formula; symmetry; theory; result
Sr2GdO4; Pbam; DFT (r2SCAN); "distance between the nearest gadolinium and oxygen atoms 2.19 angstrom; distance between the nearest strontium and oxygen atoms 2.48 angstrom"
TlCdClF₂; P4mm; r²SCAN+rVV10; "distance between the nearest cadmium and fluorine atoms 2.22 angstrom; distance between the nearest cadmium and chlorine atoms 2.53 angstrom; distance between the nearest thallium and fluorine atoms 2.82 angstrom"